Calculated properties

Crystal & Space group & Case & experiment & Method & Remark & Result \\
\hline
molybdenum carbide Mo6C5 & No. 12 & (110) surface plane, thickness t = 8.8 Å & - & DFT-PBEsol & - & work function 4.12 eV \\
aluminum nitride AlN & - & (10-10) surface plane, thickness t = 8.1 Å & AlN (wurtzite, P63mc): electron affinity = 1.9 eV (298 K) & DFT-r2SCAN & - & electron affinity 2.72 eV \\
gallium arsenide GaAs & - & (110) surface plane, thickness t = 4.0 Å & surface energy = 0.87 J/m² ((110) face, fracture energy, fracture experiments) & DFT-PBEsol & - & surface formation energy 0.56 J/m2 \\
ordered In1.5Ga0.5S3 & No. 146 & neutral In interstitial, 30 atoms per supercell & - & DFT-PBEsol & doubtful & M_tot per cell 0.025 Bohr magnetons; largest on-site spin moment 0.002 Bohr magnetons \\
C2SiW & No. 156 & (11-20) surface plane, thickness t = 9.3 Å & - & DFT (LDA) & doubtful: it includes the strain energy of another functional's geometry & surface formation energy 2.49 J/m2 \\
Ge2Mo3Si4 & No. 12 & - & - & PET-OMat-S (machine-learned potential) & - & formation energy -0.34 eV atom⁻¹ \\
In & No. 139 & (100) surface plane, thickness t = 13.4 Å & - & DFT-r2SCAN & - & nearest-neighbor distance averaged over all atoms 3.275 Å; slab thickness between the outermost nuclei 11.73 Å; shortest interatomic distance 3.263 Å \\
Pd-In compound Pd5In3 & No. 55 & Al dopant on an In site (next to 4 In and 8 Pd), 8.33% Al-doped & - & DFT-PBE & - & density of states within about 0.4 eV of the Fermi energy 0.366 states/eV per atom \\
ordered Hg0.5Zn0.5Se0.5Te0.5 & No. 160 & In dopant on a Zn site, 1 out of 7 & - & DFT-HSE06 & - & calculated HOMO-LUMO energy gap ΔE_HL 0.000 eV; largest on-site spin moment 0.090 Bohr magnetons \\
gallium aluminum nitride Ga5AlN6 & No. 157 & (10-10) surface plane, thickness t = 4.8 Å & - & DFT-PBE & - & electron affinity 4.25 eV \\
molybdenum rhenium sulfide MoReS4 & - & 2D slab & - & DFT-PBEsol & - & a-axis length 3.086 Å; unit cell dimension b 5.461 Å; thickness excluding van der Waals radii 3.293 Å \\
hexagonal Laves phase Cr2Hf & - & (10-10) surface plane, thickness t = 8.6 Å & - & DFT-r2SCAN & - & nearest-neighbor distance averaged over all atoms 2.488 Å; slab thickness between the outermost nuclei 7.225 Å; shortest interatomic distance 2.208 Å \\